First-principles data

formula; symmetry; system; theory; remark; result; lab value
Pd3AuSn; C2/c; -; OFR2; -; density of states N(E) averaged over approximately EF ± 0.2 eV 0.417 states/eV per atom; -
Ag₅Cu₆Al; Cm, #8; neutral vacancy on the Cu sublattice (site 5 of 6), supercell size: 36 atoms; r²SCAN; -; "average outward movement of the atoms coordinating the defect site -0.004 Å; max. displacement of host atoms 0.149 Å"; -
AgRh₅Co₆Al₄; Cm, #8; -; HSE; -; calculated E_gap 0.0 eV; -
tetragonal CePdAl₃; -; (100) face, 4.3 Å slab; r²SCAN; -; work function φ 4.2 eV; -
HfGaF₅; C2/c, #15; Ta at the Hf position, on 1 of 4 sublattice sites; r²SCAN; doubtful: differences from other cells or methods may come from unequal k-meshes, smearings or other settings; largest atomic spin magnetic moment 0.442 μB; -
Cd3HgZnS5; R3m; (11-20) surface, 8.1 Å film; SOGGA; doubtful: it includes the strain energy of another functional's geometry; surface formation energy 0.3 J/m^2; -
HfAuAg; P4/nmm, #129; -; TM; -; density of states N(E) averaged over approximately EF ± 0.2 eV 0.479 states/eV per atom; -
Co₂AgCu; I4/mmm, #139; (100) face, 3.6 Å slab; HISS; doubtful; DOS spin polarization near EF 4.29 %; -
HgAl2SeTe3; P1; neutral Al vacancy (site 1 of 2), 35-atom cell, from the pure elements; GGA-PBEsol; -; defect formation energy 2.7 eV; -
MnNiV₂O₇; C2, #5; -; HSE12; "not the ground state; doubtful: it includes the strain energy of another functional's geometry"; mixing enthalpy with respect to C2/m Ni₂V₂O₇ and C2/m Mn₂V₂O₇ -3.246 meV atom⁻¹; -
InSnBi; F-43m, #216; -; r²SCAN; doubtful; density of states N(E) averaged over approximately EF ± 0.4 eV 0.290 states/eV per atom; -
RhPt₂Bi₄; -; (001) slab, around 12 Å in thickness, indices relative to the ordered structure's axes, outermost Bi exchanged for Sb; DFT-LDA; -; density of states N(E) averaged over approximately EF ± 0.2 eV 0.562 states/eV per atom; -
MgCuVO₄; Cmcm, #63; Cl at the O position (4-fold site), on 1 of 16 sublattice sites; optB88-vdW; -; "total spin magnetic moment of the cell 0.997 μB; largest atomic spin magnetic moment 0.828 μB"; -
Sc₅Sb₄S; I4/mmm, #139; (110) face, 11.4 Å slab; HSE; -; work function φ 3.9 eV; -
Mn₂CoAl; F-43m, #216; Cu at the Co position, doped with 12.5% copper; GGA-PBEsol; doubtful: the moment doesn't fit the electron count, so bands are partly filled on this k-mesh; "total spin magnetic moment of the cell 14.12 μB; largest atomic spin magnetic moment 2.425 μB"; -
InMnF₃; Ama2, #40; (100) face, 8.1 Å slab; GGA-PBEsol; not the ground state; conduction band minimum below the vacuum level 3.1 eV; -
Zr₂VTe₆; C2/m, #12; -; MACE-MPA-0 (machine-learned potential); doubtful: it includes the strain energy of another functional's geometry; E_f -0.7 eV atom⁻¹; -
InCrS₃; Cmc2₁, #36; two-dimensional crystal, 2-layer; r²SCAN; -; net spin moment 0.6 μ_B/atom; -
MgLaZnIn; F-43m; (110) surface, 12.8 Å film; HSE; doubtful; work function φ 3.7 eV; -
V3Cr2Ru; P4/mmm; -; GGA-PBEsol; without LO-TO splitting; highest-frequency Γ mode without LO–TO splitting 349 cm⁻¹; -
chalcostibite copper antimony disulfide; -; -; LAK; doubtful: it includes the strain energy of another functional's geometry; E_f -0.4 eV atom⁻¹; formation enthalpy = -119 kJ/mol (298 K, EMF)
CsPbTlCl₆; P312, #149; (11-20) face, 3.6 Å slab; r²SCAN; -; E_vac − E_VBM 7.1 eV; -
V₂Pd₅; C2/c, #15; -; r²SCAN; doubtful: it includes the strain energy of another functional's geometry; E_f -0.2 eV atom⁻¹; -
ordered Hf₀.₈₇₅Zr₀.₁₂₅N; P-1, #2; C at the N position (site 3 of 4), on 1 of 16 sublattice sites; GGA-PBEsol; -; density of states N(E) averaged over approximately EF ± 0.4 eV 0.304 states/eV per atom; -
Nb5Ru3; P4/mmm; (110) surface, 11.2 Å film; GGA-PBEsol; -; work function φ 4.4 eV; -
ordered Mg₀.₅Zn₀.₂₅Hg₀.₂₅Te; Pm, #6; -; r²SCAN; -; compression modulus 41 GPa; -
ZnRhF6; R-3; Sb substituting for Rh, 1 in 4; HSE; doubtful: the k-mesh, or the interpolation on it, may be too coarse; calculated E_LUMO − E_HOMO 0.056 eV; -
CaScZnGa; F-43m, #216; (110) face, 12.2 Å slab; HSE; -; density of states N(E) averaged over approximately EF ± 0.2 eV 0.398 states/eV per atom; -
NaMg₂AlS₄; I-42m, #121; Si at the Al position, on 1 of 8 sublattice sites; GGA-PBEsol; doubtful: the moment doesn't fit the electron count, so bands are partly filled on this k-mesh; "calculated maximum gap around the Fermi energy 3.076 eV; calculated E_LUMO − E_HOMO 0.000 eV"; -
ordered Mg₀.₁₂₅Cd₀.₁₂₅Zn₀.₇₅O; P3m1, #156; neutral vacancy on the O sublattice (site 3 of 4), supercell size: 32 atoms; WC; -; "calculated maximum gap around the Fermi energy 0.888 eV; calculated E_LUMO − E_HOMO 0.888 eV"; -
ordered Ge₀.₇₅Si₀.₂₅; P2₁/m, #11; neutral Ge-on-Si antisite, Ge-rich case, periodic cell with 32 atoms; r²SCAN; -; defect formation energy 0.1 eV; -
K2TlAsCl6; R3; neutral Tl interstitial, 30-atom cell; GGA-PBEsol; -; "total spin magnetic moment of the cell 1 μB; largest atomic spin magnetic moment 0.298 μB"; -